Simulation summary

## In3Ga2AlP6 (Cm, #8)
MACE-MPA-0 (machine-learned potential) results
remark: without LO-TO splitting
top optical phonon: 402 cm⁻¹

## Mg2Zn2S3Se (Amm2, #38), (100)-plane biaxial strain: +2%, cell clamped out of plane
optB88-vdW results
computed band gap: 1.91 eV

## CrBi2S2Te2, atomically thin sheet, under an in-plane biaxial strain of +1.5%
PBE results
density of states within about 0.2 eV of the Fermi level: 0.555 states/eV per atom
spin polarisation near the Fermi level: 99.87 %
largest spin moment on one atom: 3.593 μB
energy relative to the unstrained cell: 2.652 meV/atom
mean in-plane stress, positive in tension: 1.441 N/m

## Ni3B2MnO8 (Pmc2_1, #26)
PBE+U results
largest spin moment on one atom: 3.480 μB

## Ti2CO2 (I4/mmm, #139), under 6 GPa pressure
r2SCAN+D3(BJ) results
remark: doubtful
density of states within about 0.2 eV of the Fermi level: 0.059 states/eV per atom

## B2 CoGa (Pm-3m)
RPBE results
density of states within about 0.2 eV of the Fermi level: 0.644 states/eV per atom
mean Fermi velocity: 2.453 10⁵ m/s

## GaSe, atomically thin sheet, uniaxially strained in-plane by +1.5%, normal to a shortest lattice vector
PBE results
lowest optical phonon at the zone centre (negative if imaginary): 53.85 cm⁻¹

## TiSn2S6 (P-3m1, #164), (0001)-plane biaxial strain: +0.8%
PBE+D3(BJ) results
mean electron mass: 1.02 electron masses

## Y2Sc2InN5 (R3m)
PBEsol results
computed smallest direct gap: 1.132 eV

## Sc3Ta3Cd2 (P-4m2, #115), (100)-plane biaxial strain: +2%
PET-OMat-S (machine-learned potential) results
energy relative to the unstrained cell: 4.400 meV/atom
mean in-plane stress, positive in tension: 1.801 GPa

## MgZnCl4, atomically thin sheet
PBEsol results
lattice constant a: 3.562 Å
lattice constant b: 6.165 Å
mean distance to the nearest neighbour: 2.459 Å
height between the outermost atoms: 2.756 Å

## NbC (P6_3/mmc, #194), using the NbN cell parameters
PBEsol results
density of states within about 0.2 eV of the Fermi level: 0.560 states/eV per atom
mean Fermi velocity: 4.263 10⁵ m/s

## Ti5Nb5Ge6 (Amm2, #38), +2.4% uniaxial strain parallel to [100]
PBEsol results
longest distance from Ge to its first shell of neighbours: 3.207 Å
mean transverse strain: -0.389 %

## InGa2AlSb4 (Pmm2), -1% uniaxial strain along [100]
r²SCAN results
lattice constant a: 4.372 Å
lattice constant b: 4.421 Å
lattice constant c: 12.56 Å
density: 5.256 g/cm³
mean distance to the nearest neighbour: 2.683 Å
shortest distance from In to its first shell of neighbours: 2.798 Å

## SnMgO2 (P4mm, #99)
LDA results
volume: 16.5 Å³ per atom

## Cd2InN (Cmcm, #63)
PBE results
volume: 20.8 Å³ per atom

## GeSnO4 (Cmmm, #65), +1.5% uniaxial strain parallel to [010]
PBEsol results
remark: without LO-TO splitting
top optical phonon: 758 cm⁻¹

## NiAs-type AlP (P63/mmc), -0.5% biaxial strain in the (0001) plane
LDA results
volume: 15.5 Å³ per atom

## 1T-TaSe2 (P-3m1), on the lattice of HfSe2
MS2 results
density of states within about 0.2 eV of the Fermi level: 0.737 states/eV per atom
mean Fermi velocity: 3.933 10⁵ m/s

## PdNi7Si8 (Cm, #8), (001)-plane biaxial strain: -3%
GFN1-xTB (tight binding) results
remark: doubtful: it relaxed to a cell whose proportions differ from the given one's by over 8%
volume: 13.9 Å³ per atom

## wurtzite ZnO (P6_3mc, #186), +0.8% uniaxial strain parallel to [1-100]
r2SCAN+D3(BJ)-ATM results
energy relative to the unstrained cell: 0.277 meV/atom
uniaxial stress, positive in tension: 0.948 GPa

## SbVSe4, atomically thin sheet, uniaxially strained in-plane by -0.8%, normal to a shortest lattice vector
MACE-MPA-0 (machine-learned potential) results
energy relative to the unstrained cell: 0.354 meV/atom
uniaxial stress, positive in tension: -0.345 N/m

## marcasite-type NiAs2, +2.4% uniaxial strain parallel to [010]
PET-OMat-S (machine-learned potential) results
remark: without LO-TO splitting
top optical phonon: 274 cm⁻¹

## InGaAlP3 (P3m1, #156), (0001)-plane biaxial strain: +2%
PBEsol results
lattice constant a: 4.031 Å
lattice constant c: 9.623 Å
density: 3.733 g/cm³
mean distance to the nearest neighbour: 2.398 Å
shortest distance from Ga to its first shell of neighbours: 2.369 Å
longest distance from Ga to its first shell of neighbours: 2.437 Å

## In2GaAl4As7 (Imm2, #44)
PET-OMAD-S (machine-learned potential) results
bulk modulus: 62 GPa

## ScCu2GaO4 (P-3m1)
MACE-MPA-0 (machine-learned potential) results
remark: without LO-TO splitting
top optical phonon: 680 cm⁻¹

## HfZrO4 (Cmmm, #65)
PBE results
energy relative to the Pc structure: 36.17 meV/atom

## antifluorite Mg2Pb, (001)-plane biaxial strain: +0.75%
EAM (force field) results
energy relative to the unstrained cell: -0.092 meV/atom
mean in-plane stress, positive in tension: -0.060 GPa

## MnFe (P4/mmm, #123), (100)-plane biaxial strain: -4.5%, cell clamped out of plane
PBEsol results
remark: doubtful
density of states within about 0.2 eV of the Fermi level: 1.341 states/eV per atom
mean Fermi velocity: 3.544 10⁵ m/s
energy relative to the unstrained cell: 113.8 meV/atom
mean in-plane stress, positive in tension: -44.86 GPa

## Ge3SiO8 (Cmmm, #65), (100)-plane biaxial strain: +1.5%
LDA results
mean electron mass: 0.23 electron masses

## In3GaO6 (R3, #146), (0001)-plane biaxial strain: -1.5%
PBEsol results
strain normal to the (0001) plane: 1.530 %

## HfWO5 (Pmn21)
PBEsol results
longest distance from W to its first shell of neighbours: 2.122 Å